Calculated properties

uranium tin telluride USnTe4 [Imm2] by r²SCAN+rVV10 => energy of formation -0.61 eV/atom
CaAl2S4 [I-4] by PBE => net moment 0.00 μB/atom
thallium cobalt chloride TlCoCl3 [P6_3/mmc] by r²SCAN+U+rVV10 => density 5.16 g/cm³, energy above competing phases 18 meV/atom
MgZn(CN2)2 [C2/m] by HSE06 => calculated least direct gap 4.40 eV, energy above competing phases 42 meV/atom